Simulation summary

A thin (0001)-oriented layer of Mn₂Ga₂Sn (≈15-Å-thick layer, indices in the ordered crystal's lattice basis) was studied in r2SCAN (remark: doubtful), where its work function equals 4.77 eV.
Within HSE06, ScAu₈Ga₂(010) surface in P1̄ (9.8 Å thick film) is found to have a work function of 4.88 eV.
Within LDA, a thin (112̄0)-oriented layer of Ni₂Ga₂Al (around 8 Å in thickness, indices relative to the ordered structure's axes, outermost Al exchanged for In) is found to have a work function of 4.75 eV.
The (110) surface of Nb5In in P4/mmm (9.6 Å film) was studied in HSE06, where its work function equals 4.64 eV.
Within PBEsol, TiV₂Mo(110) surface in Fm3̄m (6.5 Å thick film) is found to have a work function of 4.68 eV.
Within PBEsol, the (010) surface of Sc2WBiO8 in Cmmm (10.3 Å film) is found to have a work function of 6.05 eV.
The (100) surface of TaNbWSi6 in Fmm2 (4.6 Å film) was studied in PBEsol, where its work function equals 4.37 eV.
A thin (112̄0)-oriented layer of LaIrZn (thickness ~11 Å, Pt replacing the outermost Ir atoms) was studied in HSE03 (remark: doubtful: this k-mesh is coarse for a metal), where its work function equals 3.35 eV.
Within PBEsol, the (110) surface of HfPdCu in I4mm (14.3 Å film) is found to have a work function of 4.45 eV.
Within HSE06, the (001) surface of La4Y4Sc in I4/mmm (7.6 Å film) is found to have a work function of 2.71 eV.
Ti₄AlSb(110) surface in C2/m (6.8 Å thick film) was studied in HSE06, where its work function equals 3.42 eV.
A (100) film of TiPt3 (about 8 Å thick) was studied in LDA, where its work function equals 4.82 eV.
RhNiCu₂(112̄0) surface in R3̄m (3.9 Å thick film) was studied in r2SCAN, where its work function equals 4.38 eV.
CaAu₄Cd₂(100) surface in I4/mmm (7.1 Å thick film) was studied in HSE06 (remark: doubtful), where its work function equals 4.25 eV.
TiTa₂NbC₄(110) surface in P4mm (6.6 Å thick film) was studied in HSEsol (remark: doubtful), where its work function equals 3.47 eV.
MoPt₂Ag(110) surface in P4/mmm (7.9 Å thick film) was studied in HISS+SOC, where its work function equals 4.72 eV.